A Zn_{Fe} center in L21 FeCo₂Ge (1 in 8) was studied in LDA, where its density of electronic states g(E) within roughly 0.4 eV on either side of the Fermi level equals 1.157 states/eV per atom, its spin polarisation in the vicinity of the Fermi level equals -62.08 %, its net spin magnetisation per cell equals 37.61 μ_B and its maximum site-projected spin moment equals 2.709 μ_B. Within HSE06, a Hg_{Cd} (q = 0) center (next to 4 Te) in Cd₂HgSeTe₂ [P3m1, #156] (36-atom cell) is found to have a calculated largest eigenvalue gap in the neighborhood of the Fermi level of 0.459 eV and a calculated energy separation between the highest filled and lowest empty states of 0.459 eV.